Calculated properties

- trigonal ordered Sn0.125Si0.875C (space group P3m1): PET-OMAD-S (machine-learned potential) elastic stiffness coefficient c44 125.0 GPa, isotropic Poisson ratio (VRH) 0.195, theoretical Vickers hardness (Hv, empirical model) 23.09 GPa, aggregate compressional wave velocity VP 10.19 km/s, transverse acoustic velocity vT in polycrystalline form 6.276 km/s, elastic-constant Debye temperature TD 927.0 K
- rhombohedral MnZnSn2O6 (space group R3): rigid-ion Morse (force field) elastic stiffness coefficient c44 44.17 GPa, isotropic Poisson ratio (VRH) 0.307, aggregate compressional wave velocity VP 5.851 km/s, transverse acoustic velocity vT in polycrystalline form 3.087 km/s, elastic-constant Debye temperature TD 452.9 K
- hexagonal CoPt (space group P6_3/mmc): PET-OMat-S (machine-learned potential) elastic stiffness coefficient c44 77.62 GPa, isotropic Poisson ratio (VRH) 0.294, aggregate compressional wave velocity VP 4.598 km/s, transverse acoustic velocity vT in polycrystalline form 2.482 km/s, elastic-constant Debye temperature TD 345.7 K
- rhombohedral ordered Ga0.5Al0.5As0.5Sb0.5 (space group R3m): PET-OMat-S (machine-learned potential) elastic stiffness coefficient c44 28.01 GPa
- trigonal ordered Cd0.5Hg0.25Zn0.25S (space group P3m1): Stillinger-Weber (force field) elastic stiffness coefficient c44 31.18 GPa, isotropic Poisson ratio (VRH) 0.291, aggregate compressional wave velocity VP 4.706 km/s, transverse acoustic velocity vT in polycrystalline form 2.554 km/s, elastic-constant Debye temperature TD 296.2 K
- In2GaAlSb4 (space group I-4): PET-OMat-S (machine-learned potential) elastic stiffness coefficient c44 28.95 GPa
- tetragonal HfZrMoN3 (space group I4mm): MACE-MPA-0 (machine-learned potential) elastic stiffness coefficient c44 77.80 GPa, isotropic Poisson ratio (VRH) 0.334, aggregate compressional wave velocity VP 6.648 km/s, transverse acoustic velocity vT in polycrystalline form 3.321 km/s, elastic-constant Debye temperature TD 491.3 K
- trigonal GaAlNP (space group P3m1): GGA-PBEsol elastic stiffness coefficient c44 47.96 GPa
- trigonal ordered ZnS0.5Te0.5 (space group P3m1): Stillinger-Weber (force field) elastic stiffness coefficient c44 28.07 GPa, isotropic Poisson ratio (VRH) 0.330, aggregate compressional wave velocity VP 5.376 km/s, transverse acoustic velocity vT in polycrystalline form 2.708 km/s, elastic-constant Debye temperature TD 312.2 K
- V2WNb (space group Fm-3m): GGA-PBEsol elastic stiffness coefficient c44 26.11 GPa, isotropic Poisson ratio (VRH) 0.414, aggregate compressional wave velocity VP 5.109 km/s, transverse acoustic velocity vT in polycrystalline form 1.961 km/s, elastic-constant Debye temperature TD 270.7 K
- wurtzite InAs: DFT-LDA elastic stiffness coefficient c44 22.56 GPa, isotropic Poisson ratio (VRH) 0.302, theoretical Vickers hardness (Hv, empirical model) 4.132 GPa, aggregate compressional wave velocity VP 4.092 km/s, transverse acoustic velocity vT in polycrystalline form 2.179 km/s, elastic-constant Debye temperature TD 240.6 K [experiment: InAs (F-43m): Poisson's ratio = 0.28 (polycrystal), Knoop hardness = 381 kgf/mm² (300 K), longitudinal speed of sound = 4.35 km/s, transverse speed of sound = 2.35 km/s, Debye temperature = 249 K (bulk value)]
- trigonal Ge3S2Se (space group P-3m1): AM05 elastic stiffness coefficient c44 69.24 GPa, isotropic Poisson ratio (VRH) 0.200, aggregate compressional wave velocity VP 5.153 km/s, transverse acoustic velocity vT in polycrystalline form 3.157 km/s, elastic-constant Debye temperature TD 379.4 K